Calculated properties

* Sr2Ag4Zn3In (space group #115), neutral Zn antisite on the Ag site (site 2 of 3), 30-atom simulation cell: r²SCAN+SOC DOS within ~0.4 eV of EF 0.456 states/eV per atom